Formula  Symmetry  System  Functional  Result
potassium mercury arsenide (K2HgAs)  P63/mmc, #194  +2% (10-10) biaxial strain  PET-MAD-S 1.6 (machine-learned potential)  strain-induced change in total energy 1.465 meV atom⁻¹; average in-plane normal stress (+ tensile, − compressive) 0.371 GPa
ordered InP0.5As0.5  P-4m2, #115  +1% uniaxial strain parallel to [001]  GFN1-xTB (tight binding)  strain-induced change in total energy 0.316 meV atom⁻¹; uniaxial stress (tension positive) 0.377 GPa
barium lead tin oxide (BaPb2Sn3O9)  P4/mmm, #123  +1% (001) biaxial strain  MACE-MPA-0 (machine-learned potential)  strain-induced change in total energy 2.362 meV atom⁻¹; average in-plane normal stress (+ tensile, − compressive) 2.611 GPa
YPtBi  F-43m  -1.5% biaxial strain in the (111) plane  PET-OMat-S (machine-learned potential)  strain-induced change in total energy 5.825 meV atom⁻¹; average in-plane normal stress (+ tensile, − compressive) -2.523 GPa
GdScO3  Pnma  +3% biaxial strain in the (001) plane  rigid-ion Morse (force field)  strain-induced change in total energy 19.05 meV atom⁻¹; average in-plane normal stress (+ tensile, − compressive) 7.609 GPa
beta-MnO2  -  +6.75% shear deformation between [100] and [001]  SevenNet-l3i5 (machine-learned potential)  strain-induced change in total energy 12.48 meV atom⁻¹; shearing stress (τ) 6.161 GPa
W2S3Se  -  sheet, -0.5% uniaxial strain in its plane, at right angles to a shortest lattice vector  CHGNet 0.3.0+D3(BJ) (machine-learned potential)  strain-induced change in total energy 0.165 meV atom⁻¹; uniaxial membrane stress (negative in compression) -0.344 N/m
Fe-Co-Pt-Ni compound Fe3CoPt3Ni5  Pmm2, #25  +1% (001) biaxial strain  PET-OMat-S (machine-learned potential)  strain-induced change in total energy 1.869 meV atom⁻¹; average in-plane normal stress (+ tensile, − compressive) 2.389 GPa
ordered In0.5Ga0.5Te  I4/mcm, #140  (001) plane strained biaxially by +3.6%, remaining dimensions unchanged  PBEsol  strain-induced change in total energy 12.71 meV atom⁻¹; average in-plane normal stress (+ tensile, − compressive) 1.857 GPa
SrCaO2  R-3m  -1.2% uniaxial strain along [0001]  LDA  strain-induced change in total energy 1.149 meV atom⁻¹; uniaxial stress (tension positive) -2.069 GPa
zincblende Sn0.5Ge0.5  -  +1% uniaxial strain parallel to [111]  CHGNet 0.3.0 (machine-learned potential)  strain-induced change in total energy -0.074 meV atom⁻¹; uniaxial stress (tension positive) -0.094 GPa
ordered CdS0.5Se0.5  Pmn21, #31  +1.2% shear deformation between [100] and [010]  PET-MAD-S 1.6 (machine-learned potential)  strain-induced change in total energy 0.196 meV atom⁻¹; shearing stress (τ) 0.188 GPa